Simulation summary

crystal & space group & system & theory & result & experiment \\
\hline
LaN & No. 62 & - & optB88-vdW & calculated energy band gap 0.11 eV & - \\
AlBO$_{3}$ & No. 15 & - & r2SCAN0 & calculated energy band gap 9.93 eV & - \\
Ni2CuZn & P4/mmm & - & r²SCAN & volume per atom 11.2 Å3/atom & - \\
alpha-LiBO$_{2}$ & - & spin-unpolarized & r2SCAN+rVV10 & mass density 2.27 g cm⁻³; atomisation energy per atom 5.97 eV per atom & LiBO2 (P21/c): density = 2.18 g/cm³ \\